- rhombohedral InSiSe₃ (R3̄): r2SCAN+rVV10 volume per atom 25.0 A^3/atom
- monoclinic YP₂O₆F (C2): LDA density 3.28 g/cm³
- hexagonal Sc₆ReTe₂ (P6̄2m): r2SCAN density 5.84 g/cm³, E_hull (compound itself excluded from the hull) -16 meV atom⁻¹, cohesive energy of the solid 4.73 eV/atom, DOS at EF 0.84 per eV per atom
- cubic NaSrPtH₆ (F4̄3m): r2SCAN r2SCAN logarithmically averaged phonon energy ħω_log 60.6 meV, r2SCAN London penetration depth λL in the clean limit 72 nm, coherence length ξ of the defect-free superconductor calculated with the r2SCAN functional 1208 nm, r2SCAN-calculated λ × mean-squared phonon energy 5652 meV²
- monoclinic InSeF (C2/m): HSE06 with spin-orbit coupling E_inv (HSE06, negative for inverted bands) 2.19 eV, HSE06+SOC band gap 1.85 eV, HSE06 topologically non-trivial gap 0.00 eV
- YZrN2 (I41/amd): r2SCAN ω_log 31.1 meV, r2SCAN London penetration depth λL in the clean limit 42 nm, coherence length ξ of the defect-free superconductor calculated with the r2SCAN functional 112 nm, relative spread of the superconducting gap Δk across the Fermi surface in r2SCAN 37 %, r2SCAN-calculated λ × mean-squared phonon energy 925 meV²
- rhombohedral NaSr₃SbO₆ (R3̄c), element: Sb: r2SCAN, harmonic one-dimensional root-mean-square displacement of antimony at 298 K from r2SCAN 0.057 angstrom
- orthorhombic SrPtSn (Pnma): r2SCAN photon-energy span of the hyperbolic band 0.00 eV, C*ab 9, CIELAB lightness 71, a* (+ red, − green) 9, b* 1, smallest principal plasma frequency ħω_p 2.85 eV
- orthorhombic ZnAlSbSe (Pmn2₁): r2SCAN+rVV10 density 4.74 g/cm³, E_hull (compound itself excluded from the hull) 19 meV atom⁻¹, cohesive energy of the solid 3.25 eV/atom
- hexagonal Mn₂BiSb (P6̄m2): r2SCAN E_form -0.14 eV/atom
- monoclinic SeSBr₂ (Cc): DD-RSH-CAM with spin-orbit coupling calculated minimum direct energy gap less the fundamental gap with the dielectric-dependent range-separated hybrid DD-RSH-CAM 0.30 eV
- CoGe (Pnma): r2SCAN volume per atom 13.1 A^3/atom
- tetragonal LiRhSb (P4/nmm): phonons alone in r2SCAN, at 300 K electron λ_mfp (300 K, r2SCAN) 3.7 nm
- rhombohedral KRa₃F₆ (R3̄m): r2SCAN E_form -3.62 eV/atom
- hexagonal NaCu₃Sb₅ (P6/mmm): r2SCAN volume per atom 24.0 A^3/atom
- LuScNi2B8 (Amm2): PBEsol, at 300 K with vibrations finite-temperature volume V at 300 K (DFT-PBEsol, vibrations included) 8.92 A^3/atom